When holes in the valence band of Ba2Ca(BO3)2 (C2/m, No. 12) is calculated with r2SCAN+SOC, the thermoelectric power at 300 K and a carrier density of 1e+18 cm⁻³ is 700 μV K⁻¹, the thermoelectric power at 300 K and a carrier density of 1e+19 cm⁻³ is 502 μV K⁻¹, the thermoelectric power at 300 K and a carrier density of 1e+20 cm⁻³ is 307 μV K⁻¹ and the thermoelectric power at 300 K and a carrier density of 1e+21 cm⁻³ is 138 μV K⁻¹. When conduction-band electrons in SrSn2F6 (strontium tin fluoride) (C2/c, No. 15) is calculated with HSE06+SOC, the thermoelectric power at 300 K and a carrier density of 1e+18 cm⁻³ is -610 μV K⁻¹, the thermoelectric power at 300 K and a carrier density of 1e+19 cm⁻³ is -413 μV K⁻¹, the thermoelectric power at 300 K and a carrier density of 1e+20 cm⁻³ is -222 μV K⁻¹ and the thermoelectric power at 300 K and a carrier density of 1e+21 cm⁻³ is -71 μV K⁻¹. We ran HSE06+SOC on conduction-band electrons in BaSbO(BO3) (Pnma, No. 62) and found that its thermoelectric power at 300 K and a carrier density of 1e+18 cm⁻³ is -545 μV K⁻¹, its thermoelectric power at 300 K and a carrier density of 1e+19 cm⁻³ is -349 μV K⁻¹, its thermoelectric power at 300 K and a carrier density of 1e+20 cm⁻³ is -169 μV K⁻¹ and its thermoelectric power at 300 K and a carrier density of 1e+21 cm⁻³ is -79 μV K⁻¹. When conduction-band electrons in vacancy-ordered double perovskite Cs2PtCl6 is calculated with HSE06+SOC, the thermoelectric power at 300 K and a carrier density of 1e+18 cm⁻³ is -561 μV K⁻¹, the thermoelectric power at 300 K and a carrier density of 1e+19 cm⁻³ is -364 μV K⁻¹, the thermoelectric power at 300 K and a carrier density of 1e+20 cm⁻³ is -178 μV K⁻¹ and the thermoelectric power at 300 K and a carrier density of 1e+21 cm⁻³ is -51 μV K⁻¹. We ran r2SCAN+SOC on conduction-band electrons in Sr2MgP2 (strontium magnesium phosphide) (Cmc21, No. 36) and found that its thermoelectric power at 300 K and a carrier density of 1e+18 cm⁻³ is -406 μV K⁻¹, its thermoelectric power at 300 K and a carrier density of 1e+19 cm⁻³ is -215 μV K⁻¹, its thermoelectric power at 300 K and a carrier density of 1e+20 cm⁻³ is -71 μV K⁻¹ and its thermoelectric power at 300 K and a carrier density of 1e+21 cm⁻³ is -34 μV K⁻¹. When conduction-band electrons in Ba2Ge5Si3O18 (P-6, No. 174) is calculated with r2SCAN+SOC, the thermoelectric power at 300 K and a carrier density of 1e+18 cm⁻³ is -402 μV K⁻¹, the thermoelectric power at 300 K and a carrier density of 1e+19 cm⁻³ is -212 μV K⁻¹ and the thermoelectric power at 300 K and a carrier density of 1e+20 cm⁻³ is -68 μV K⁻¹. When holes in the valence band of BaCdGe (barium cadmium germanide) (P63/mmc, No. 194) is calculated with r2SCAN+SOC (remark: The undoped crystal's own electrons and holes change the coefficient by 10 μV/K or more up to 10²⁰ per cm³ at 300 K, up to 10²⁰ at 600 K and up to 10²⁰ at 900 K, and the second set's often at heavier doping and lower temperature too. Those values, of which some even have their sign reversed, hang on the overlap, and on giving electrons and holes the same relaxation time. r2SCAN can close a real gap. HSE06 gives these bands no gap), the thermoelectric power at 300 K and a carrier density of 1e+18 cm⁻³ is -8 μV K⁻¹, the thermoelectric power at 300 K and a carrier density of 1e+19 cm⁻³ is -7 μV K⁻¹, the thermoelectric power at 300 K and a carrier density of 1e+20 cm⁻³ is 6 μV K⁻¹ and the thermoelectric power at 300 K and a carrier density of 1e+21 cm⁻³ is 13 μV K⁻¹. We ran HSE06+SOC on holes in the valence band of Cu2CdGeSeS3 (Cm, No. 8) and found that its thermoelectric power at 300 K and a carrier density of 1e+18 cm⁻³ is 541 μV K⁻¹, its thermoelectric power at 300 K and a carrier density of 1e+19 cm⁻³ is 348 μV K⁻¹, its thermoelectric power at 300 K and a carrier density of 1e+20 cm⁻³ is 183 μV K⁻¹ and its thermoelectric power at 300 K and a carrier density of 1e+21 cm⁻³ is 64 μV K⁻¹. When holes in GeSeS (Pmm2) is calculated with r2SCAN+SOC (remark: The undoped crystal's own electrons and holes change the coefficient by 10 μV/K or more up to 10¹⁸ per cm³ at 300 K, up to 10¹⁹ at 600 K and up to 10²⁰ at 900 K, and the second set's often at heavier doping and lower temperature too. Those values, of which some even have their sign reversed, hang on the gap, and on giving electrons and holes the same relaxation time. r2SCAN usually makes a gap too narrow. HSE06 gives these bands a gap of 0.92 eV), the thermoelectric power at 300 K and a carrier density of 1e+18 cm⁻³ is 580 μV K⁻¹, the thermoelectric power at 300 K and a carrier density of 1e+19 cm⁻³ is 392 μV K⁻¹, the thermoelectric power at 300 K and a carrier density of 1e+20 cm⁻³ is 196 μV K⁻¹ and the thermoelectric power at 300 K and a carrier density of 1e+21 cm⁻³ is 40 μV K⁻¹. When conduction-band electrons in SnHPO3 (Cc, No. 9) is calculated with r2SCAN+SOC, the thermoelectric power at 300 K and a carrier density of 1e+18 cm⁻³ is -654 μV K⁻¹, the thermoelectric power at 300 K and a carrier density of 1e+19 cm⁻³ is -456 μV K⁻¹, the thermoelectric power at 300 K and a carrier density of 1e+20 cm⁻³ is -266 μV K⁻¹ and the thermoelectric power at 300 K and a carrier density of 1e+21 cm⁻³ is -110 μV K⁻¹. When holes in the valence band of CaBiCuS3 (calcium bismuth copper sulfide) (P21/m, No. 11) is calculated with HSE06+SOC, the thermoelectric power at 300 K and a carrier density of 1e+18 cm⁻³ is 646 μV K⁻¹, the thermoelectric power at 300 K and a carrier density of 1e+19 cm⁻³ is 447 μV K⁻¹, the thermoelectric power at 300 K and a carrier density of 1e+20 cm⁻³ is 246 μV K⁻¹ and the thermoelectric power at 300 K and a carrier density of 1e+21 cm⁻³ is 23 μV K⁻¹. When conduction-band electrons in LaScMoO6 (lanthanum scandium molybdenum oxide) (P312, No. 149) is calculated with r2SCAN+SOC, the thermoelectric power at 300 K and a carrier density of 1e+18 cm⁻³ is -650 μV K⁻¹, the thermoelectric power at 300 K and a carrier density of 1e+19 cm⁻³ is -453 μV K⁻¹, the thermoelectric power at 300 K and a carrier density of 1e+20 cm⁻³ is -262 μV K⁻¹ and the thermoelectric power at 300 K and a carrier density of 1e+21 cm⁻³ is -115 μV K⁻¹. We ran r2SCAN+SOC on conduction-band electrons in KMgBO3 (P213, No. 198) and found that its thermoelectric power at 300 K and a carrier density of 1e+18 cm⁻³ is -413 μV K⁻¹, its thermoelectric power at 300 K and a carrier density of 1e+19 cm⁻³ is -222 μV K⁻¹ and its thermoelectric power at 300 K and a carrier density of 1e+20 cm⁻³ is -74 μV K⁻¹. We ran r2SCAN+SOC on holes in the valence band of InS (indium sulfide) (R3m, No. 160) and found that its thermoelectric power at 300 K and a carrier density of 1e+18 cm⁻³ is 465 μV K⁻¹, its thermoelectric power at 300 K and a carrier density of 1e+19 cm⁻³ is 270 μV K⁻¹, its thermoelectric power at 300 K and a carrier density of 1e+20 cm⁻³ is 103 μV K⁻¹ and its thermoelectric power at 300 K and a carrier density of 1e+21 cm⁻³ is 25 μV K⁻¹. We ran r2SCAN+SOC on holes in the valence band of BaBiO2Cl (Cmcm, No. 63) and found that its thermoelectric power at 300 K and a carrier density of 1e+18 cm⁻³ is 680 μV K⁻¹, its thermoelectric power at 300 K and a carrier density of 1e+19 cm⁻³ is 482 μV K⁻¹, its thermoelectric power at 300 K and a carrier density of 1e+20 cm⁻³ is 283 μV K⁻¹ and its thermoelectric power at 300 K and a carrier density of 1e+21 cm⁻³ is 89 μV K⁻¹. When conduction-band electrons in Sr5As4 (strontium arsenide) (Cmce, No. 64) is calculated with r2SCAN+SOC (remark: The undoped crystal's own electrons and holes change the coefficient by 10 μV/K or more up to 10¹⁸ per cm³ at 600 K and up to 10¹⁹ at 900 K, and the second set's often at heavier doping and lower temperature too. Those values hang on the gap, and on giving electrons and holes the same relaxation time. r2SCAN usually makes a gap too narrow. HSE06 gives these bands a gap of 1.03 eV), the thermoelectric power at 300 K and a carrier density of 1e+18 cm⁻³ is -666 μV K⁻¹, the thermoelectric power at 300 K and a carrier density of 1e+19 cm⁻³ is -468 μV K⁻¹, the thermoelectric power at 300 K and a carrier density of 1e+20 cm⁻³ is -276 μV K⁻¹ and the thermoelectric power at 300 K and a carrier density of 1e+21 cm⁻³ is -108 μV K⁻¹. We ran HSE06+SOC on conduction-band electrons in LaTaON2 (Fmmm, No. 69) and found that its thermoelectric power at 300 K and a carrier density of 1e+18 cm⁻³ is -513 μV K⁻¹, its thermoelectric power at 300 K and a carrier density of 1e+19 cm⁻³ is -318 μV K⁻¹, its thermoelectric power at 300 K and a carrier density of 1e+20 cm⁻³ is -144 μV K⁻¹ and its thermoelectric power at 300 K and a carrier density of 1e+21 cm⁻³ is -36 μV K⁻¹. When conduction-band electrons in MgZn2TeO6 (C2/c, No. 15) is calculated with HSE06+SOC, the thermoelectric power at 300 K and a carrier density of 1e+18 cm⁻³ is -353 μV K⁻¹, the thermoelectric power at 300 K and a carrier density of 1e+19 cm⁻³ is -168 μV K⁻¹ and the thermoelectric power at 300 K and a carrier density of 1e+20 cm⁻³ is -47 μV K⁻¹. When holes in the valence band of RhSi (rhodium silicide) (P21/c, No. 14) is calculated with r2SCAN+SOC (remark: The undoped crystal's own electrons and holes change the coefficient by 10 μV/K or more up to 10²⁰ per cm³ at 300 K, up to 10²¹ at 600 K and up to 10²¹ at 900 K, and the second set's often at heavier doping and lower temperature too. Those values, of which some even have their sign reversed, hang on the overlap, and on giving electrons and holes the same relaxation time. HSE06 gives these bands no gap), the thermoelectric power at 300 K and a carrier density of 1e+18 cm⁻³ is -4 μV K⁻¹, the thermoelectric power at 300 K and a carrier density of 1e+19 cm⁻³ is -4 μV K⁻¹, the thermoelectric power at 300 K and a carrier density of 1e+20 cm⁻³ is -2 μV K⁻¹ and the thermoelectric power at 300 K and a carrier density of 1e+21 cm⁻³ is 19 μV K⁻¹. When conduction-band electrons in Cu2SiSe3 (Cc, No. 9) is calculated with HSE06+SOC, the thermoelectric power at 300 K and a carrier density of 1e+18 cm⁻³ is -267 μV K⁻¹, the thermoelectric power at 300 K and a carrier density of 1e+19 cm⁻³ is -104 μV K⁻¹ and the thermoelectric power at 300 K and a carrier density of 1e+20 cm⁻³ is -46 μV K⁻¹. When holes in the valence band of ordered W0.5Mo0.5S2 (P-3m1, No. 164) is calculated with r2SCAN+SOC (remark: The undoped crystal's own electrons and holes change the coefficient by 10 μV/K or more up to 10¹⁸ per cm³ at 900 K, and the second set's often at heavier doping and lower temperature too. Those values hang on the gap, and on giving electrons and holes the same relaxation time. r2SCAN usually makes a gap too narrow. HSE06 gives these bands a gap of 1.33 eV), the thermoelectric power at 300 K and a carrier density of 1e+18 cm⁻³ is 452 μV K⁻¹, the thermoelectric power at 300 K and a carrier density of 1e+19 cm⁻³ is 256 μV K⁻¹, the thermoelectric power at 300 K and a carrier density of 1e+20 cm⁻³ is 83 μV K⁻¹ and the thermoelectric power at 300 K and a carrier density of 1e+21 cm⁻³ is 37 μV K⁻¹. When holes in the valence band of YCuOS (P4/nmm, No. 129) is calculated with r2SCAN+SOC, the thermoelectric power at 300 K and a carrier density of 1e+18 cm⁻³ is 624 μV K⁻¹, the thermoelectric power at 300 K and a carrier density of 1e+19 cm⁻³ is 427 μV K⁻¹, the thermoelectric power at 300 K and a carrier density of 1e+20 cm⁻³ is 236 μV K⁻¹ and the thermoelectric power at 300 K and a carrier density of 1e+21 cm⁻³ is 87 μV K⁻¹. When conduction-band electrons in Ba2SnSbAs (P21/m, No. 11) is calculated with r2SCAN+SOC (remark: The undoped crystal's own electrons and holes change the coefficient by 10 μV/K or more up to 10¹⁸ per cm³ at 300 K, up to 10¹⁹ at 600 K and up to 10¹⁹ at 900 K, and the second set's often at heavier doping and lower temperature too. Those values hang on the gap, and on giving electrons and holes the same relaxation time. r2SCAN usually makes a gap too narrow. HSE06 gives these bands a gap of 0.28 eV), the thermoelectric power at 300 K and a carrier density of 1e+18 cm⁻³ is -186 μV K⁻¹, the thermoelectric power at 300 K and a carrier density of 1e+19 cm⁻³ is -160 μV K⁻¹ and the thermoelectric power at 300 K and a carrier density of 1e+20 cm⁻³ is -51 μV K⁻¹. When holes in the valence band of cubic ZrO2 is calculated with r2SCAN+SOC, the thermoelectric power at 300 K and a carrier density of 1e+18 cm⁻³ is 628 μV K⁻¹, the thermoelectric power at 300 K and a carrier density of 1e+19 cm⁻³ is 430 μV K⁻¹, the thermoelectric power at 300 K and a carrier density of 1e+20 cm⁻³ is 238 μV K⁻¹ and the thermoelectric power at 300 K and a carrier density of 1e+21 cm⁻³ is 85 μV K⁻¹.